Ta2NbVO10 (Amm2) was studied in GGA-PBE, where its heat of formation equals -2.60 eV per atom. Within GGA-PBE, Pt2Bi3Sb (P21) (remark: doubtful: it includes the strain energy of another functional's geometry) is found to have a heat of formation of -0.27 eV per atom. BaHfAsBi (R3m) was studied in PET-MAD-S 1.6 (machine-learned potential), where its heat of formation equals -0.98 eV per atom. Within PET-MAD-S 1.6 (machine-learned potential), SnGeSi (P3m1) is found to have a heat of formation of 0.10 eV per atom. Within r²SCAN, AsSbSTe2 (Pm) (remark: doubtful: it includes the strain energy of another functional's geometry) is found to have a heat of formation of -0.04 eV per atom. kieserite (MgH2SO5) was studied in PW91 (remark: doubtful: it includes the strain energy of another functional's geometry), where its heat of formation equals -1.68 eV per atom. When MgH2SO5 (C2/c) is measured, the formation enthalpy is -1602.1 kJ/mol (kieserite, 298 K). Li6NiV2F18 (C2/m) was studied in PBE+U, where its heat of formation equals -2.88 eV per atom. EuY3Pd4Ge4 (Pmmn) was studied in PBE+U, where its heat of formation equals -0.92 eV per atom.